Crystal & Case & Theory & Remark & Result \\
\hline
Ir(CH$_{2}$CHCH$_{2}$)$_{3}$(ads) → Ir(CH$_{2}$CHCH$_{2}$)$_{2}$(CH$_{2}$CCH$_{2}$)(ads) + H(ads) on Ir(211) at a CO precoverage of 7.7 nm⁻² & slab cell with a surface area of 1.82 nm² & r2SCAN+rVV10//rev-vdW-DF2 & the same calculation in rev-vdW-DF2 missed its lab check on clean surfaces' barriers & energy barrier for the surface reaction from the adsorbed initial state 0.84 eV; ΔE$_{TS}$ relative to the clean surface (gas-phase reference for both) 2.86 eV \\
reaction Ti(CH3)Cp2* → TiCp2* + CH3* on Si/Ti-terminated C54-TiSi2(131) (axes a < b < c) & - & RPBE//rev-vdW-DF2 & an adsorbate's ring lies on the surface, and has nearly left its metal & energy barrier for the surface reaction from the adsorbed initial state 0.57 eV \\
SiCl$_{4}$* dissociation into SiCl$_{3}$* and Cl* on Si-terminated Mo$_{3}$Si(110) with 7.4 preadsorbed Br atoms per nm² & slab cell with a surface area of 1.35 nm² & r2SCAN+rVV10//rev-vdW-DF2 & the same calculation in rev-vdW-DF2 missed its lab check on clean surfaces' barriers; the saddle has no imaginary mode on a rigid slab; the layer rearranges into a higher form than its reference, and a lower one may exist; a lower path may have been missed & energy barrier for the surface reaction from the adsorbed initial state 2.73 eV; apparent activation barrier, referenced to the gas-phase reactant 2.36 eV \\
HI* → H* + I* on PF$_{3}$-precovered Mo(110) (3.6 PF$_{3}$/nm²) & slab cell with a surface area of 1.12 nm² & r2SCAN+rVV10//rev-vdW-DF2 & the same calculation in rev-vdW-DF2 missed its lab check on clean surfaces' barriers; the saddle is mainly another motion than the bond's breaking & energy barrier for the surface reaction from the adsorbed initial state 0.13 eV; reverse reaction barrier with respect to separately adsorbed products 2.68 eV \\
the reaction AlH(CH3)2* → Al(CH3)2* + H* on Al/Sc-terminated Al3Sc(111) precovered with 8.6 Cl per nm² & 1.16 nm² cell & optB88-vdW//rev-vdW-DF2 & the same calculation in rev-vdW-DF2 missed its lab check on clean surfaces' barriers; the saddle has no imaginary mode on a rigid slab; the layer rearranges into a higher form than its reference, and a lower one may exist & energy barrier for the surface reaction from the adsorbed initial state 0.06 eV \\
the reaction RhCl(PF3)2* → RhCl(PF3)* + PF3* on Rh(111) precovered with 10.2 O per nm² & 1.57 nm² cell & rev-vdW-DF2 & this method missed its lab check on clean surfaces' barriers; the barrier may be too high, as the path starts above the reactants' lowest state & energy barrier for the surface reaction from the adsorbed initial state 1.21 eV; apparent activation barrier, referenced to the gas-phase reactant -1.10 eV; ΔE$_{TS}$ relative to the clean surface (gas-phase reference for both) 2.10 eV \\
decomposition of surface-bound CH$_{3}$NCH to surface-bound CH$_{3}$N and CH on aluminum-terminated NiAl(100) & - & rev-vdW-DF2 & this method missed its lab check & energy barrier for the surface reaction from the adsorbed initial state 1.22 eV \\
splitting of surface-bound OH into adsorbed hydrogen and oxygen atoms on Co/Si-terminated CoSi$_{2}$(110) & - & rev-vdW-DF2 & this method missed its lab check & energy barrier for the surface reaction from the adsorbed initial state 0.83 eV \\
elementary step SiCl$_{4}$* → SiCl$_{3}$* + Cl* on NiSi(111) (Ni/Si termination) precovered with 1.9 ethylcyclopentadienyl (EtCp) per nm² & slab cell with a surface area of 1.54 nm² & rev-vdW-DF2 & this method missed its lab check on clean surfaces' barriers & energy barrier for the surface reaction from the adsorbed initial state 0.52 eV; apparent activation barrier, referenced to the gas-phase reactant 0.06 eV \\
Al(C$_{2}$H$_{5}$)$_{3}$* → Al(C$_{2}$H$_{5}$)$_{2}$* + C$_{2}$H$_{5}$* on the (110) face of RhAl, Al/Rh-terminated, with 4.0 C$_{2}$H$_{5}$ nm⁻² preadsorbed & slab cell with a surface area of 1.01 nm² & RPBE//rev-vdW-DF2 & it may split as it lands; the barrier may be too high, as the path starts above the reactants' lowest state; the layer rearranges into a higher form than its reference, and a lower one may exist; the saddle is mainly another motion than the bond's breaking; the reactant is unbound in this method, so this means little & energy barrier for the surface reaction from the adsorbed initial state 0.84 eV \\
reaction AlCpCl* → Al(Cp)* + Cl* on Al/Ru-terminated RuAl(110) & - & optB88-vdW//rev-vdW-DF2 & the same calculation in rev-vdW-DF2 missed its lab check; an adsorbate's ring lies on the surface, and has nearly left its metal; the top lies below the separated reactants or products & energy barrier for the surface reaction from the adsorbed initial state 0.43 eV \\
reaction Al(N(CH3)2)I2* → Al(N(CH3)2)I* + I* on Al/Cu-terminated η2-CuAl(001) (axes b < c < a) & - & RPBE//rev-vdW-DF2 & - & energy barrier for the surface reaction from the adsorbed initial state 0.31 eV; apparent activation barrier, referenced to the gas-phase reactant -1.18 eV \\